Calculated properties

According to HSE06 on r²SCAN geometries, the metal atom (of those within 4 Å) whose 1s level changes most at interstitial H (charge +1) in amorphous Ga-Zn oxide (Ga:Zn = 5:1) (remark: such values missed their lab check; a learned potential made the glass; some sites include a lasting rearrangement of the glass) has a mean abs(C_Q) of ⁶⁷Zn for 11 sites with Zn as that atom of 27.1 MHz, a smallest absolute ⁶⁷Zn quadrupole coupling constant C_Q among 11 sites occupied by Zn of 12.0 MHz, a largest absolute ⁶⁷Zn NQCC (C_Q) of 11 sites with Zn in that position of 46.2 MHz, a 1σ spread in the magnitude of C_Q(⁶⁷Zn) across 11 Zn sites of 12.7 MHz, a site-averaged ⁶⁷Zn quadrupolar coupling magnitude abs(C_Q) over 3 sites bonded to 3 O of 42.7 MHz and a site-averaged ⁶⁷Zn quadrupolar coupling magnitude abs(C_Q) over 5 sites bonded to 4 O of 25.9 MHz.
At the LAK on r²SCAN geometries level, a metal with a share of the trapped electrons at interstitial H (charge -1; with two electrons trapped on metals) in amorphous In-Ga-Zn oxide (In:Ga:Zn = 2:3:1) (remark: such values missed their lab check; a learned potential made the glass; some sites may ionize in a larger cell; some sites include a lasting rearrangement of the glass; most sites are probably less stable than at charge +1) shows a mean abs(C_Q) of ⁶⁷Zn for 4 sites with Zn as that atom of 15.7 MHz, a smallest absolute ⁶⁷Zn quadrupole coupling constant C_Q among 4 sites occupied by Zn of 9.2 MHz, a largest absolute ⁶⁷Zn NQCC (C_Q) of 4 sites with Zn in that position of 23.7 MHz and a 1σ spread in the magnitude of C_Q(⁶⁷Zn) across 4 Zn sites of 6.1 MHz.
At the HSE06 on r²SCAN geometries level, the nearest metal to an H on metal at an O vacancy holding one H (charge -1; with two electrons trapped on metals) in a-In-Zn-O (cation ratio In:Zn = 1:5) (remark: such values missed their lab check; a learned potential made the glass; most sites may ionize in a larger cell; some sites include a lasting rearrangement of the glass; most sites are probably less stable than at charge +1) shows a mean abs(C_Q) of ⁶⁷Zn for 16 sites with Zn as that atom of 18.0 MHz, a smallest absolute ⁶⁷Zn quadrupole coupling constant C_Q among 16 sites occupied by Zn of 9.3 MHz, a largest absolute ⁶⁷Zn NQCC (C_Q) of 16 sites with Zn in that position of 37.4 MHz and a 1σ spread in the magnitude of C_Q(⁶⁷Zn) across 16 Zn sites of 8.7 MHz.
At the r²SCAN level, the metal atom (of those within 4 Å) whose 1s level changes most at an O vacancy (charge +2) in InGaZnO$_{4}$ (amorphous) (remark: such values missed their lab check; a learned potential made the glass; some sites include a lasting rearrangement of the glass) shows a mean abs(C_Q) of ⁶⁷Zn for 36 sites with Zn as that atom of 35.9 MHz, a smallest absolute ⁶⁷Zn quadrupole coupling constant C_Q among 36 sites occupied by Zn of 11.1 MHz, a largest absolute ⁶⁷Zn NQCC (C_Q) of 36 sites with Zn in that position of 58.4 MHz, a 1σ spread in the magnitude of C_Q(⁶⁷Zn) across 36 Zn sites of 14.2 MHz, a site-averaged ⁶⁷Zn quadrupolar coupling magnitude abs(C_Q) over 13 sites bonded to 3 O of 50.5 MHz and a site-averaged ⁶⁷Zn quadrupolar coupling magnitude abs(C_Q) over 23 sites bonded to 4 O of 27.7 MHz.
At the LAK on r²SCAN geometries level, the nearest metal to an H on metal at two interstitial H from a split H2 (charge 0) in a-In-Zn-O (cation ratio In:Zn = 2:1) (remark: such values missed their lab check; a learned potential made the glass) shows a mean abs(C_Q) of ⁶⁷Zn for 4 sites with Zn as that atom of 18.5 MHz, a smallest absolute ⁶⁷Zn quadrupole coupling constant C_Q among 4 sites occupied by Zn of 15.4 MHz, a largest absolute ⁶⁷Zn NQCC (C_Q) of 4 sites with Zn in that position of 22.2 MHz and a 1σ spread in the magnitude of C_Q(⁶⁷Zn) across 4 Zn sites of 3.4 MHz.